Calculated properties

Ge/Si(001) heterostructure with an interfacial Ge or Si atom replaced by Sn, 2D concentration of 1.69×10¹⁴ atoms per cm² by HSE -> energy change on moving the impurity from the main interface site to a substitutional site in the silicon interior 0.04 eV, energy of the substitutional solute in the first atomic layer on the Si side, relative to the primary interface site 0.01 eV, relative energy (Ge site in the 2nd Ge atomic layer vs. main interface site) 0.00 eV, energy change on moving the impurity from the main interface site to a substitutional site in the germanium interior 0.00 eV
Ti/In2AsP(001) interface by r²SCAN -> interfacial energy -1.23 J/m^2
YH2/c-BN(001) interface by r²SCAN with HSE06 band edges (remark: this method failed its lab check) -> barrier height ΦBn 2.36 eV, barrier height ΦBp 3.42 eV
cubic NbIr3(100)/tetragonal Cu2ZnGeTe4(001) interface by r²SCAN+rVV10 with HSE06 band edges (remark: this method failed a lab check: a barrier's change between two metals on one substrate) -> barrier height ΦBn 0.06 eV, barrier height ΦBp 0.33 eV
tetragonal MgGeAs2(110)/monoclinic La2Si2O7(001) junction by r²SCAN+rVV10 -> ideal work of separation 0.98 J/m^2, shortest interfacial contact distance 1.93 Å
Cd(0001) on top of MoSi2(101) by r²SCAN+rVV10 -> ideal work of separation 1.52 J/m^2, work of adhesion Wad (at most 2γ_metal) 0.92 J/m^2, contact angle 0 degrees, interlayer distance at the interface 2.27 Å
cubic HoTl(100)/tetragonal AlInP2(001) [zincblende (100)] junction by r²SCAN+rVV10 -> shortest interfacial contact distance 2.64 Å, potential step due to the interface dipole -0.13 eV
tetragonal NbRu(101)/cubic SrTiO3(110) interface by r²SCAN+rVV10 with HSE06 band edges (remark: this method failed a lab check: a barrier's change between two metals on one substrate) -> barrier height ΦBn 0.13 eV, barrier height ΦBp 3.20 eV